crystal & symmetry & system & theory & theoretical Eg [eV] & lab value \\
\hline
AlCuSTe & Cc & ε_biax = +3% in the (001) plane, all other strains zero & DFT-HSE06 & 2.2 & - \\
Al2AsGa3Sb4 & R3m & ε_[0001] = -0.8%, uniaxial & DFT-PBEsol & 0.0 & - \\
silica & Pnma & - & DFT-PBEsol & 5.4 & SiO2 (phase not stated): band gap = 9.0 eV (indirect) \\
Al2O7Si2 & C2/m & - & DFT-PBEsol & 5.3 & - \\
Al2Ga2P3Sb & C2 & - & DFT-HSE06 & 1.8 & - \\
CaCuGeSi2 & I4mm & on the lattice of CaPtGeSi2 & optB88-vdW & 0.0 & - \\
thorium nitride iodide & P4/nmm & - & B3PW91 & 4.1 & - \\
ZrMoTe4 & Pmmn & - & DFT-HSE06 & 0.0 & - \\
gamma-nickel orthosilicate & - & under biaxial strain of +1.6% in the (110) plane & r2SCAN+rVV10 & 2.3 & - \\
AlCaInO4 & P2_1/m & - & DFT-HSE06 & 4.5 & - \\
hafnium germanate & Pmn2_1 & constrained to the HfZrO4 lattice & AM05 & 1.3 & - \\
BrGaI2 & C2/m & under an applied pressure of 1.5 GPa & HSE06+D3 & 3.4 & - \\
RbKZnSn & P21/m & +1.2% biaxial strain in the (001) plane & DFT-HSE06 & 0.7 & - \\
Ge3Si & R3m & under biaxial strain of -1.5% in the (0001) plane & r2SCAN50 & 2.8 & - \\
Ba2OS & R-3m & - & DFT-HSE06 & 3.0 & - \\
Cu3La6Ni & Amm2 & ε_[010] = +1%, uniaxial & r2SCAN+SOC & 0.0 & - \\